Calculations on Cl on C's site in 4H-SiC [P63mc] (4H polytype, charge 0, spin 1/2, on the hexagonal site of C, about Cs symmetry, nucleus: C with 4 Si at 1.88 to 1.89 Å, 4.38 Å from the atom with the most spin, mean of 2 alike) with DD-PBE0 on HSE06 geometries yield a ¹³C isotropic hyperfine parameter a_iso of 20.5 MHz, a dipolar part of the ¹³C hyperfine interaction, (A∥ − A_iso)/2 of 1.55 MHz and a N↑ − N↓ in the atom's Voronoi cell of 0.016 electrons.